{"formula": "(010) TiGeO₄ surface", "sg": "Cmmm", "case": "slab thickness = 12.9 Å", "xc": "DFT-PBEsol", "mean distance to the closest neighbouring atom [Å]": 1.864, "film thickness t from the outermost nuclear positions [Å]": 12.36, "smallest interatomic separation [Å]": 1.800}
{"formula": "(112̄0) In₂GaP₂As surface", "sg": "P3m1", "case": "slab thickness = 4.1 Å", "xc": "DFT (LDA)", "computed direct gap Eg,dir [eV]": 1.900}
{"formula": "InScO3", "sg": "C2/m", "xc": "DFT-PBEsol", "computed VBM–CBM gap [eV]": 2.9}
{"formula": "(010) TaAsP surface", "sg": "C2/m", "case": "slab thickness = 6.7 Å", "xc": "DFT-r2SCAN", "mean distance to the closest neighbouring atom [Å]": 2.424, "film thickness t from the outermost nuclear positions [Å]": 5.089, "smallest interatomic separation [Å]": 2.184}
{"formula": "(010) BaSeS surface", "sg": "Cc", "case": "slab thickness = 7.4 Å", "xc": "PBE+D3", "electron affinity [eV]": 2.8}
{"formula": "PbBrI", "sg": "P3m1", "case": "2D sheet, 3L", "xc": "rev-vdW-DF2", "remark": "doubtful", "electron affinity [eV]": 4.0}
{"formula": "(0001) h-magnesium monoxide surface", "sg": "P6₃/mmc", "case": "slab thickness = 8.5 Å", "xc": "DFT-PBE", "mean distance to the closest neighbouring atom [Å]": 2.034, "film thickness t from the outermost nuclear positions [Å]": 6.417, "smallest interatomic separation [Å]": 2.034}
{"formula": "CoPd", "sg": "R-3m", "xc": "optB86b-vdW", "computed VBM–CBM gap [eV]": 0.0, "measured": "Pd0.5Co0.5 (alloy): band gap = 0 eV (metallic, no gap)"}
{"formula": "CuZr2", "sg": "I4/mmm", "case": "(001) surface, 22.1 Å film", "xc": "DFT-PBEsol", "workfunction [eV]": 4.0}
{"formula": "Ru₂CoPtSi₈", "sg": "P2/m", "xc": "DFT-PBEsol", "mean density of states in a window of roughly ±0.4 eV centred on EF [states/eV per atom]": 0.403}
{"formula": "ordered CdS₀.₆Se₀.₄", "sg": "R3m", "xc": "DFT (LDA)", "computed VBM–CBM gap [eV]": 0.5}
{"formula": "ordered In₀.₅Ga₀.₅Se", "sg": "P6₃mc", "xc": "DFT (LDA)", "lowest Γ-point phonon frequency excluding acoustic modes (imaginary reported as negative) [cm-1]": 18.55}
{"formula": "SrSbBi", "sg": "P4/nmm", "xc": "DFT-r2SCAN", "mean atomic volume [Å³/atom]": 36}
{"formula": "(112̄0) hexagonal molybdenum monophosphide surface", "case": "slab thickness = 6.4 Å", "xc": "DFT-PBE", "remark": "doubtful: it includes the strain energy of another functional's geometry", "γ_surf [J/m^2]": 2.4}
{"formula": "Cd₂YBiO₄Br₂", "sg": "Pm", "xc": "HSE06@PBE", "computed VBM–CBM gap [eV]": 3.9}
{"formula": "(112̄0) HfMoN₂ surface", "sg": "P6̄m2", "case": "slab thickness = 4.4 Å", "xc": "DFT-PBE", "remark": "doubtful: it includes the strain energy of another functional's geometry", "γ_surf [J/m^2]": 2.3}
{"formula": "In₈AlGa₃P₁₂", "sg": "P1", "xc": "DFT-PBEsol", "reciprocal of the direction-averaged inverse hole effective mass [m_0]": 0.162, "ΔH_mix relative to In₂GaP₃ (Cm) and In₂AlP₃ (Cm) [meV per atom]": 0.175}
{"formula": "ZrNBr (zirconium nitride bromide)", "case": "C(N) in a sheet, 1 out of 8", "xc": "PET-OMat-S (machine-learned potential)", "substitutional energy [eV]": 3.5}
{"formula": "GaAl₃N₃P", "sg": "P3m1", "xc": "DFT-PBE", "Debye temperature (elastic) [K]": 661.1}
{"formula": "InBi (indium monobismuthide)", "sg": "P4/nmm", "case": "(001) slab, slab thickness = 4.9 Å", "xc": "DFT (LDA)", "remark": "doubtful", "mean density of states in a window of roughly ±0.2 eV centred on EF [states/eV per atom]": 0.293}
{"formula": "AlB2-type yttrium diboride", "xc": "DFT-r2SCAN", "remark": "doubtful: it includes the strain energy of another functional's geometry", "formation energy per atom [eV atom⁻¹]": -0.6}
{"formula": "B₂SbP", "sg": "P4̄m2", "xc": "DFT-HSE06", "computed VBM–CBM gap [eV]": 1.3}
{"formula": "(112̄0) Ge₃SSeTe surface", "sg": "P3m1", "case": "slab thickness = 6.0 Å", "xc": "DFT-PBEsol", "remark": "doubtful: the cells may differ in a second way, such as a distortion that only some of them made, so their differences needn't come from the stated change", "γ_surf [J/m^2]": 0.4}
{"formula": "(100) ScNbSi₂ surface", "sg": "Pmn2₁", "case": "slab thickness = 3.7 Å", "xc": "DFT-PBE", "VBM depth below vacuum [eV]": 4.1}